Calculated properties

Calculations on substitutional N at the O site in amorphous InGaZnO4 quenched at 270 K/ps (O site, original bond lengths Ga–O 1.83 Å, Zn–O 2.02 Å, In–O 2.14 and 2.21 Å) with r²SCAN (remark: a learned potential made the glass; not checked against measurements, and a related check on crystals missed; one site in one model) yield an E(1+/1-) - E_VBM of 0.49 eV.